DFT results

[r2SCAN] LaAgAs2 in Fmm2: band centre from the Fermi level (filled shells, As 4s) = -10.49 eV, electrons per atom (filled shells, As 4p) = 3.7, band centre from the Fermi level (filled shells, As 4p) = -2.52 eV
[r2SCAN] Sr2NiIr2 in Immm: elastic constant (C44) = 25.6 GPa, elastic constant (C55) = 26.7 GPa, elastic constant (C66) = 44.0 GPa
[r2SCAN+U] PuAm6O12 in R-3: nearest neighbours (Pu–O) = 2.23 Å, nearest neighbours (Am–O) = 2.27 Å
[HSE06] hexagonal AgScSn in P-62m, #189: theoretical band gap = 0.00 eV
[r2SCAN] trigonal Cu2Pd7 in P-31m, #162: resistivity times mean free path along worst axis = 8.42 ×10⁻¹⁶ Ω m²
[r2SCAN] orthorhombic La3Sc2Zn3 in Immm, #71: elastic constant (C44) = 16.6 GPa, elastic constant (C55) = 38.1 GPa, elastic constant (C66) = 39.4 GPa
[r2SCAN] Ba3ScNb2O9 in P-3m1: unscreened plasma energy of free electrons = 2.75 eV, least unscreened plasma energy over polarisations = 2.67 eV, lowest plasmon = 1.22 eV, width of clear window above plasmon = 2.96 eV, sunlight absorbed by an opaque piece = 75 %, daylight through a 10 nm film = 96 %
[r2SCAN+rVV10] CsRb2SbSe4 in I-4: electron mass (in the ab plane) = 1.1 m_e, electron mass (along c) = 1.2 m_e